Formula & Space group & Case & Method & Remark & Result \\
\hline
triclinic Bi$_{11}$Ba$_{13}$O$_{36}$ & No. 2 & (0 1 0) slab, outermost layer 4 O, subsurface 2 O & r2SCAN meta-GGA & - & work function 5.2 eV \\
CdZnS2 & P-4m2 & Cd vacancy & r2SCAN with HSE06 band edges & further charges may be stable & unpaired electrons (charge +2) 0.00; unpaired electrons (charge 0) 0.00; unpaired electrons (charge -1) 1; unpaired electrons (charge -2) 0.00 \\
monoclinic PdSiS$_{3}$ & No. 12 & (2 0 $\bar{1}$) slab, outermost layer S, subsurface Pd, from the bulk band edges & r2SCAN+rVV10 & - & ionization energy 6.1 eV \\
Co$_{21}$Ge$_{1.5}$W$_{0.5}$B$_{6}$ & No. 225 & random substitutional alloy & r2SCAN meta-GGA & - & mixing energy -1.2 meV/atom; interaction parameter -0.096 eV per shared site; net spin moment 0.87 μB/atom; density 8.90 g/cm³; volume above Vegard's law 0.1 % \\
orthorhombic ZnMgSe$_{2}$ & No. 33 & Ni substitutional on Mg (NiMg) & r2SCAN+rVV10 with HSE06 band edges & further charges may be stable & zero phonon line (hole capture at charge -1) 2.24 eV; relaxation energy (hole capture at charge -1) 0.21 eV; mean phonon energy (hole capture at charge -1) 27 meV; lower bound on the Huang Rhys factor (hole capture at charge -1) 7.9; classical barrier to nonradiative capture (hole capture at charge -1) 4.82 eV; emission peak if radiative (hole capture at charge -1) 2.03 eV \\
NiAs-type magnesium telluride & - & N substitutional on Te (NTe) & HSE06 hybrid DFT & further charges may be stable & transition level above valence band (+1/-1) 0.03 eV; transition level below conduction band (+1/-1) 1.48 eV \\
orthorhombic CsOH·2H$_{2}$O & No. 29 & - & r2SCAN with HSE06 band edges & only lower bounds & p type limit above valence band 2.49 eV; n type limit below conduction band 2.31 eV \\
tetragonal copper tungsten sulfide & No. 111 & - & HSE06 hybrid DFT & - & calculated layer band gap 2.53 eV \\
SiO2 & P3221 & S migration by the vacancy mechanism, α-quartz, on O's site, paired with a vacancy of O, charge +2 & r2SCAN meta-GGA & r2SCAN's barrier changed by +0.54 eV from the smaller supercell to the larger, so it may not be converged in the cell's size; The r2SCAN search in 72 sites also met a path whose top is at only about 2.7 eV; The lowest form's or the saddle's largest moves, in the smaller cell and then in HSE06, add up to over 0.8 Å, so HSE06's value is less sure & migration barrier (in all three dimensions) 3.58 eV; top of the highest hop in which the guest moves 3.58 eV \\
magnesium metasilicate orthopyroxene & - & Mg self-interstitial (Mg$_{i}$), growth conditions giving the lowest defect formation energy & r2SCAN with HSE06 band edges & further charges may be stable & formation energy with Fermi level in mid gap 1.31 eV \\
orthorhombic RhLaS$_{3}$ & No. 62 & (1 0 1) slab, outermost layer S, subsurface La, from the bulk band edges & HSE06 hybrid DFT & - & ionization energy 5.6 eV \\
monoclinic SnTiS$_{4}$ & No. 12 & - & r2SCAN+rVV10 & - & volume 22 Å³/atom \\
Ba3TiS5 & I4/mcm & (101) surface, ending in half a plane of S over Ba & r2SCAN+rVV10 & - & outer atoms move out from slab middle (S) -0.31 Å \\
diamond-cubic carbon & - & migration of the N$_{C}$–V$_{C}$ pair, neutral charge state, unpaired electrons: 1 & r2SCAN meta-GGA & - & migration barrier (in all three dimensions) 5.64 eV; top of the highest hop in which the guest moves 4.53 eV \\
rhombohedral Lu$_{4}$Ba$_{3}$O$_{9}$ & No. 146 & O vacancy (VO), Wyckoff site 9b, x = 0.0, y = 0.54, z = 0.58 & HSE06 hybrid DFT & further charges may be stable & transition level above valence band (+2/+1) 3.17 eV; transition level below conduction band (+2/+1) 1.93 eV; transition level above valence band (+1/0) 3.92 eV; transition level below conduction band (+1/0) 1.18 eV \\
CaTiGeO5 & C2/c & (110) surface, ending in O over CaGeO, from the bulk band edges & r2SCAN meta-GGA & - & electron affinity 4.6 eV \\
orthorhombic MnBaRbO$_{4}$ & No. 62 & (0 0 1) slab, outermost layer Ba, subsurface 2 O, from the bulk band edges & r2SCAN+U & - & ionization energy 3.7 eV \\
tetragonal GaIr$_{2}$Sc & No. 123 & (1 1 1) slab, outermost layer GaIr2Sc, subsurface GaIr2Sc & r2SCAN meta-GGA & - & surface energy 1.8 J/m2 \\
orthorhombic Ca$_{2}$SbF & No. 64 & (0 0 1) slab, outermost layer half a layer of Ca, subsurface F & r2SCAN+rVV10 & - & surface energy 1.0 J/m2 \\
cubic GaLa$_{3}$ & No. 221 & (1 0 0) slab, outermost layer half a layer of La, subsurface LaGa & r2SCAN meta-GGA & - & outer atoms move out from slab middle (La) -0.45 Å \\
Cd(HF)(AsF6)2 & P21/c & In on Cd's site & r2SCAN with HSE06 band edges & - & zero phonon line (hole capture at charge 0) 5.52 eV; relaxation energy (hole capture at charge 0) 1.91 eV; mean phonon energy (hole capture at charge 0) 57 meV; lower bound on the Huang Rhys factor (hole capture at charge 0) 33.2; classical barrier to nonradiative capture (hole capture at charge 0) 1.71 eV; emission peak if radiative (hole capture at charge 0) 3.62 eV \\
TaON & C2/m & C on O's site, site 4i at 0.36 0 0.79, in the growth that favours it most & r2SCAN with HSE06 band edges & further charges may be stable & formation energy with Fermi level at valence band top (charge +4) -3.81 eV; formation energy with Fermi level at valence band top (charge +3) -1.28 eV; formation energy with Fermi level at valence band top (charge +2) 0.67 eV; formation energy with Fermi level at valence band top (charge +1) 2.56 eV; formation energy with Fermi level at valence band top (charge 0) 4.62 eV; formation energy with Fermi level at valence band top (charge -1) 6.21 eV \\
rhombohedral barium fluorogermanate & No. 148 & (10$\bar{1}$0) slab, outermost layer F, subsurface F and F & r2SCAN meta-GGA & - & surface energy 0.4 J/m2 \\
HfSiO4 & I41/amd & Si on Hf's site next to Ti on Hf's site & HSE06 hybrid DFT & the host may rearrange around Si_Hf–Ti_Hf(+2); the host may rearrange around Si_Hf(+2) & binding energy (positive if they attract) (Si_Hf(+2) + Ti_Hf(0) → Si_Hf–Ti_Hf(+2)) 0.43 eV \\
orthorhombic Mg$_{2}$Y$_{4}$C & No. 65 & (1 1 0) slab, outermost layer half a layer of Mg, subsurface Y & r2SCAN meta-GGA & - & work function 3.2 eV \\
orthorhombic BeZn$_{3}$O$_{4}$ & No. 31 & Li substitutional on Be (LiBe), growth conditions giving the lowest defect formation energy & r2SCAN with HSE06 band edges & further charges may be stable & formation energy with Fermi level in mid gap 0.80 eV \\
triclinic MoNb$_{2}$O$_{8}$ & No. 1 & Nb vacancy (VNb), on the 1a site, fractional coordinates 0.37, 0.13, 0.26 & r2SCAN with HSE06 band edges & further charges may be stable & transition level above valence band (+1/0) 1.27 eV; transition level below conduction band (+1/0) 2.03 eV; transition level above valence band (0/-1) 1.75 eV; transition level below conduction band (0/-1) 1.54 eV; transition level above valence band (-1/-5) 2.36 eV; transition level below conduction band (-1/-5) 0.94 eV \\
cubic trimagnesium diarsenide & No. 206 & interstitial Li (Li$_{i}$) & r2SCAN with HSE06 band edges & - & transition level above valence band (+1/0) 2.02 eV; transition level below conduction band (+1/0) 0.03 eV \\
BaGeSiS4 & P21/m & (001) surface, ending in 2 S over BaGeSi & r2SCAN+rVV10 & - & outer atoms move out from slab middle (S) 0.03 Å \\
triclinic WSb$_{2}$O$_{6}$ & No. 2 & Ho substitutional on Sb (HoSb), 2i site, fractional coordinates 0.42, 0.37, 0.33, growth regime where this defect forms most readily & r2SCAN with HSE06 band edges & further charges may be stable & formation energy with Fermi level at valence band top (charge 0) 1.14 eV \\
La4PdAu3 & Pmm2 & (010) surface, ending in La2Au2 over La2PdAu & r2SCAN meta-GGA & - & work function 3.0 eV \\
MnAlCrO4 & Imma & (110) surface, ending in half a plane of Mn over 2 O, from the bulk band edges & r2SCAN+U & - & electron affinity 2.2 eV \\